r²SCAN predicts that an O atom (bonded to 1 In and 2 Ga; 3.60 Å from the defect) at an O vacancy (charge 0; the missing O was bonded to 2 Ga and 1 Zn; nearest metals Ga at 1.4 Å, Zn at 1.4 Å, Ga at 2.1 Å, Zn at 3.5 Å and Zn at 3.6 Å) in amorphous InGaZnO4 (cooled at 3 K/ps) (remark: such values missed their lab check; a learned potential made the glass) has a ¹⁷O QCC (C_Q) of 5.23 MHz and an electric field gradient asymmetry parameter of 0.46.